First-principles data

## BiSb₃O₈ (C2), +1% (001) biaxial strain
HSE06 results
computed band gap: 3.7 eV

## Ba₂AgP (R3m)
HSE06 results
computed band gap: 1.2 eV

## PbSe (P63mc)
HSE06 results
computed band gap: 0.4 eV
measured: PbSe (Fm-3m): band gap 0.28 eV (direct)

## CdIn2PbAs4 (I-42m)
HISS+SOC results
remark: doubtful: so small a gap may close between the k-points
computed band gap: 0.1 eV